DFT results

compound & symmetry & system & method & remark & result \\
\hline
amorphous SiO2 with 4.1 OH per nm² & - & reaction O-[C6H15Si]* + Hf(NMe2)4 → O-Hf(NMe2)3* + [C6H15Si]NMe2 (Hf(NMe2)4 = tetrakis(dimethylamido)hafnium) at a full inhibitor layer of butyl(dimethylamino)dimethylsilane (bound by SiMe2(nBu)(NMe2) + H* → SiC6H15* + C2H7N; 2.1 per nm²), less one molecule per cell,, 1.45 nm² cell & r2SCAN+rVV10 & not checked against measurements; one patch of a glass that a learned potential made; the slab has a lower form & reaction energy (from the separated reactants to the adsorbed products) -0.65 eV; reaction energy (from the separated reactants to the separated products) -0.09 eV \\
gas-phase reaction SiCl3CH3 → SiCl2CH3 + Cl & - & - & a collision-limit estimate on PBE0-D3(BJ) with Lindemann falloff & not checked against measurements & log10 of an upper bound on the rate constant in s⁻¹ (300 °C, in 100 Pa of N2) -23.9 \\
perovskite PbTiO3 & - & (001) film at -1% biaxial strain, space group P4mm, pseudocubic axes a ≤ b & PBEsol on r2SCAN+rVV10 geometries & this method missed its lab check; functionals give different space groups & optical permittivity along a 7.53; optical permittivity along b 7.53; optical permittivity along c 7.07 \\
amorphous Al$_{2}$O$_{3}$ on an amorphous InGaZn$_{4}$O$_{7}$ substrate & - & Ga atom (bonded to 5 O at 1.79 to 2.21 Å; 1.0 Å into the amorphous InGaZn4O7 from the interface) in a stack & r2SCAN ΔSCF on HSE06 geometries & atoms' shifts narrowly missed their lab check; one small model of the interface & core-level Ga 2p binding-energy shift (relative to the mean line inside the amorphous InGaZn4O7) -0.17 eV \\
Ir(acac)(CO)2 adsorbed on Ir(211) & - & acac: acetylacetonate & optB88-vdW//rev-vdW-DF2 & the same calculation in rev-vdW-DF2 missed its lab check & adsorption energy (negative if bound) -4.24 eV; formation energy (against Ir(s), CH4(g), H2O(g) and H2(g)) 5.07 eV \\
fluorite-type LuH$_{2}$ & Fm$\bar{3}$m, no. 225 & r2SCAN-relaxed structure & r2SCAN + Boltzmann transport with a constant relaxation time & this method missed its lab check on Hall coefficients for a constant mean free path & ordinary weak-field Hall coefficient at 295 K (negative if electron-like) 0.021 ×10⁻¹⁰ m³/C \\
CH$_{3}$CH$_{2}$CH$_{2}$C* on NiSi(010) (Ni/Si termination, cell with b < a < c) & - & - & rev-vdW-DF2 & - & net Bader charge on the adsorbate -1.46 e; work function change on adsorption (one adsorbate per 1.16 nm²) -0.32 eV; highest harmonic wavenumber of the adsorbate 3003 cm-1 \\
amorphous InGaZnO4 of low density (5.24 g/cm³) & - & Zn atom (neighbours O at 1.97, 2.00 and 2.03 Å; H at 1.66 Å; nearest metal Zn at 2.80 Å; 1.66 Å from the defect) at interstitial H (charge -1; as H on metal; nearest metals Zn at 1.7 Å, Zn at 1.8 Å, Ga at 3.3 Å, In at 3.5 Å and In at 3.6 Å) & r2SCAN ΔSCF & not checked against measurements; a learned potential made the glass; usually not the lowest form at this charge; includes a lasting rearrangement of the glass; without the cell's charged background, about 0.2 eV higher per unit of positive charge & core-level Zn 2p binding-energy shift (relative to its element's mean in the defect-free film) 0.28 eV \\